DFT results

AgCuS (Cmcm, no. 63) was studied in DFT-r2SCAN, where its optical permittivity ε$_{opt}$ equals 9.98, its ε$_0$ − ε$_∞$ equals 2.76, its RI equals 3.16, its birefringence magnitude equals 0.423, its reflectance in the transparent region below the gap equals 0.270 and its electronic part of the polarisability (α$_{el}$) equals 9.84 Å³ per formula unit.
Within r²SCAN+rVV10, LiCaBi (Pnma) (at 300 K) is found to have a median mean free path of heat carriers of 48 nm, a median v$_g$ (heat carriers) of 1.8 km/s and a median heat-carrier lifetime of 25 ps.
Hole carriers in Li$_3$PrBi$_2$ (P$\bar{3}$m1, no. 164) was studied in DFT-HSE06, where its 300 K Seebeck coefficient when doped to 1e+18 carriers per cubic centimeter equals -4 μV/K, its 300 K Seebeck coefficient when doped to 1e+19 carriers per cubic centimeter equals 36 μV/K and its 300 K Seebeck coefficient when doped to 1e+20 carriers per cubic centimeter equals 44 μV/K.
Within DFT-r2SCAN, Ba$_2$CuO$_2$Se (P4/mmm, no. 123) is found to have a u$_{rms}$ of Se along c at 298 K of 0.112 Å and a square root of the mean-square displacement (MSD) of Se along an axis normal to c at 298 K of 0.090 Å.